First-principles data

CaGa2Al2 in C2/m | SevenNet-l3i5 (machine-learned potential) | B_0 55 GPa
Cu3Ni3Sn2 in Pmm2, +2.4% biaxial (001) strain at constant perpendicular cell length | DFT (PBE) | DOS within ~0.2 eV of E_F 0.529 states/eV per atom
AgCu2Sn in P-6m2, -0.8% biaxial strain in the (0001) plane | DFT (LDA) | atomic volume 16.8 Å³/atom
FeSe in Cmme, at 2 GPa | rev-vdW-DF2 | longest center-to-vertex distance in the Fe coordination polyhedron 2.571 Å | relative volume change -4.859 %
LaPt in Cmcm | DFT (PBE) | calculated bandgap 0.00 eV [experiment: band gap 0 eV (a metal, no gap)]
GeSi11 in P3m1 | DFT (PBEsol) (remark: doubtful: the gap is so narrow that the bands may be inverted) | harmonic average of the effective mass of holes over crystal directions 0.242 m_e
CrGa4 in C2/m | DFT (PBEsol) (remark: doubtful: it includes the strain energy of another functional's geometry) | E_f 0.07 eV per atom
wurtzite InP in P63mc | SCAN | C33 139.9 GPa | C44 29.08 GPa
elpasolite Cs2LiYCl6 in Fm-3m | DFT (LDA) (remark: without LO-TO splitting) | ω_max(Γ) 297 1/cm
Al2CGeMg in P3m1, ε_[0001] = -1.2%, uniaxial | DFT (r2SCAN) | calculated bandgap 0.00 eV
MnPtTe2 in P-3m1 | LDA (VWN) | DOS within ~0.4 eV of E_F 0.703 states/eV per atom | maximum local spin moment 3.507 μB
Cu3LaSn2 in P6/mmm | PET-OMat-S (machine-learned potential) | B_0 75 GPa
As2BiCd3N in P-6m2, under 4.5 GPa pressure | DFT (r2SCAN) | relative volume change -6.417 %
BrIPb, isolated sheet | PW91 (remark: doubtful) | E_vac − E_VBM 6.43 eV
PtMoSeTe3, sheet | rev-vdW-DF2 | DOS within ~0.2 eV of E_F 0.839 states/eV per atom
Br2CsHgI in P4/mmm | DFT (PBE) | DOS within ~0.2 eV of E_F 0.165 states/eV per atom | polycrystalline shear modulus in the Voigt-Reuss-Hill approximation 7.73 GPa | isotropic Young's modulus in the Voigt–Reuss–Hill (VRH) scheme 20.64 GPa | C11 32.62 GPa | C12 15.87 GPa | C13 13.53 GPa